Simulation summary

1. O vacancy plus H close to the interface between amorphous HfO2 and a WS2 monolayer, 1.1 Å into the amorphous HfO2 from interface 1: HISS (remark: one site in one model; the defect moves or rebonds away from this site; a lower structure may be missing; not checked against measurements) binding energy (positive if bound) relative to a free H atom (Fermi level at the CBM of monolayer WS2) 2.30 eV
2. hydroxylated α-cristobalite SiO2(101) (single silanols, 4.9 OH/nm²), reaction O-H* + SnI4 → O-SnI3* + HI (first ligand exchange), 1.63 nm² cell: r2SCAN+rVV10 length of the new Sn-O bond in the product 1.97 Å
3. amorphous Ga-Zn-O with Ga:Zn = 2:1, O atom (bonded to 2 Ga and 2 Zn; 3.07 Å from the defect) at an O vacancy (charge +2; the missing O was bonded to 2 Ga and 2 Zn; nearest metals Ga at 2.2 Å, Zn at 2.4 Å, Ga at 2.4 Å, Zn at 2.7 Å and Zn at 2.8 Å): DFT-r2SCAN (remark: such values missed their lab check; a learned potential made the glass) quadrupole coupling C_Q of ¹⁷O -1.74 MHz, field-gradient asymmetry η 0.67
4. Ru thermal ALD on Ru(10-11) with Ru(acac)3 as precursor, O3 as first co-reactant and H2 as second co-reactant, doses: 10 Pa for 2 s then 100 Pa for 10 s then 100 Pa for 10 s, with 5 s purges, acac: acetylacetonate: a mean-field microkinetic model on r2SCAN+rVV10//rev-vdW-DF2 (worse than guessing on published processes) (remark: this model missed its lab check; the precursor already loosens a ligand as it lands; the model has no sink for the precursor's carbon, so any that stays limits growth; saturation is unsure, as dense layers rebuild the surface; no growth of Ru; that may be false, as this functional puts deposition too far uphill) net Ru growth per cycle (100 °C) 0.00 atoms/nm²
5. C in Fd-3m, interstitial C, net spin 1 μB at charge +1 and 0 μB at charge 0: HISS (remark: the spin is unsure; may be a broken-symmetry spin state; such values missed their lab check) emission width at 0 K (electron capture at charge +1) 0.25 eV, emission width at 0 K (hole capture at charge 0) 0.12 eV
6. GaH(C2H5)2 + BH3 → GaH2(C2H5) + BH2CH2CH3 (gas-phase ligand exchange): ωB97X-D3(BJ) reaction entropy at 298 K and 1 bar 30.8 J/(mol K), zero-point contribution to the reaction enthalpy 0.7 kJ/mol
7. monoclinic HfO2, complex of a niobium substitutional on hafnium and a nitrogen substitutional on oxygen, charge -1, spin 1/2, on the O site with 4 Hf at a mean 2.20 Å, about C1 symmetry, nucleus: O with 2 Hf at 2.01 to 2.14 Å and 1 Nb at 2.05 Å, 2.05 Å from the atom with the most spin: DFT-HSE06 isotropic ¹⁷O hyperfine coupling a 2.84 MHz, axial ¹⁷O hyperfine coupling b (A∥ = a + 2b) -4.21 MHz, net spin on the atom (in its Voronoi cell) 0.037 electrons, net p spin on the atom (in its PAW sphere) 0.008 electrons
8. TiN(111), with a full layer of O in the places of the next N, band of the symmetric Ti-O stretch of O bonded to three Ti (the higher in wavenumber of 2 such; one mode per cell), 0.9 nm² cell: DFT-PBEsol (remark: not checked against measurements; an idealized termination) infrared intensity (per cell, field normal to the surface) 120 km/mol